Within MACE-MPA-0 (machine-learned potential), a (11-20)-oriented surface of zirconium titanium nitride (ZrTiN2) (#166) (7.8 Å film) is found to have a surface energy γ of 2.38 J m-2.
A (10-10)-oriented surface of titanium molybdenum nitride (TiMoN2) (#164) (7.4 Å film) was studied in SevenNet-l3i5 (machine-learned potential), where its surface energy γ equals 1.56 J m-2.
A (110)-oriented surface of SrCaPBr (#123) (6.1 Å film) was studied in PBEsol+D3(BJ) (remark: doubtful: it includes the strain energy of another functional's geometry), where its surface energy γ equals 0.57 J m-2.
A (11-20)-oriented surface of intermetallic CoFe (#166) (6.3 Å film) was studied in PET-OMat-S (machine-learned potential), where its surface energy γ equals 2.45 J m-2.
The (010) surface of Li2TiO3 (Immm) (3.9 Å film) was studied in MACE-MPA-0 (machine-learned potential), where its surface energy γ equals 0.49 J m-2.
A (100)-oriented surface of BAl2P2As (#44) (9.2 Å film) was studied in CHGNet 0.3.0 (machine-learned potential), where its surface energy γ equals 0.38 J m-2.
Within DFT-LDA, a (11-20)-oriented surface of Pb5S4Se (#166) (8.4 Å film) (remark: doubtful: it includes the strain energy of another functional's geometry) is found to have a surface energy γ of 0.55 J m-2.
Within DFT (PBE), a (110)-oriented surface of zinc-blende AlP (11.7 Å film) is found to have a surface energy γ of 0.90 J m-2.
Within DFT (r2SCAN), a (010)-oriented surface of tantalum tungsten silicide (TaWSi4) (#65) (11.9 Å film) is found to have a surface energy γ of 2.31 J m-2.
Within MACE-MPA-0 (machine-learned potential), the (11-20) surface of GaAlNAs (R3m) (3.6 Å film) is found to have a surface energy γ of 0.33 J m-2.
Within vdW-DF-C09, the (100) surface of CrTaO4 (Cmmm) (9.7 Å film) (remark: doubtful: it includes the strain energy of another functional's geometry) is found to have a surface energy γ of 2.03 J m-2.
Within DFT (PBEsol), a (100)-oriented surface of intermetallic HfTiAg (#107) (7.7 Å film) is found to have a surface energy γ of 2.08 J m-2.
Within PW91, a (001)-oriented surface of lithium aluminum oxide (LiAlO2) (#92) (7.8 Å film) (remark: doubtful: it includes the strain energy of another functional's geometry) is found to have a surface energy γ of 1.81 J m-2.
Within r2SCAN+D3(BJ), the (11-20) surface of MgSnN2 (R3m) (3.4 Å film) (remark: doubtful: it includes the strain energy of another functional's geometry) is found to have a surface energy γ of 1.48 J m-2.
A (100)-oriented surface of bismuth niobium vanadium oxide (Bi2NbVO8) (#119) (7.4 Å film) was studied in DFT (PBEsol), where its surface energy γ equals 0.33 J m-2.
A (110)-oriented surface of gallium tantalum oxide (GaTaO4) (#141) (9.1 Å film) was studied in optB88-vdW (remark: doubtful: it includes the strain energy of another functional's geometry), where its surface energy γ equals 1.06 J m-2.
A (110)-oriented surface of intermetallic PtNiGa2 (#123) (8.5 Å film) was studied in revPBE (remark: doubtful: it includes the strain energy of another functional's geometry), where its surface energy γ equals 0.42 J m-2.
Within DFT-LDA, a (111)-oriented surface of L12 Zr3Al (5.0 Å film) (remark: doubtful: it includes the strain energy of another functional's geometry) is found to have a surface energy γ of 1.90 J m-2.
Within DFT (PBEsol), a (11-20)-oriented surface of TaNbCN (#160) (9.4 Å film) is found to have a surface energy γ of 2.98 J m-2.
Within DFT (PBEsol), a (010)-oriented surface of tin hafnium sulfide (SnHfS3) (#62) (5.5 Å film) (remark: doubtful: it includes the strain energy of another functional's geometry) is found to have a surface energy γ of 0.78 J m-2.
A (110)-oriented surface of B1 CsI (16.7 Å film) was studied in MACE-MPA-0 (machine-learned potential), where its surface energy γ equals 0.18 J m-2.
Within DFT-LDA, a (111)-oriented surface of CaF2-type NiSi2 (6.3 Å film) (remark: doubtful: it includes the strain energy of another functional's geometry) is found to have a surface energy γ of 1.31 J m-2.
A (100)-oriented surface of intermetallic Li2Sn5 (#127) (5.1 Å film) was studied in RPBE (remark: doubtful: it includes the strain energy of another functional's geometry), where its surface energy γ equals 0.33 J m-2.
When Pd (fcc, Fm-3m) is measured, the mean surface energy is 2.1 J/m². The (0001) surface of hcp Pd (P63/mmc) (9.1 Å film) was studied in PET-OMAD-S (machine-learned potential), where its surface energy γ equals 1.46 J m-2.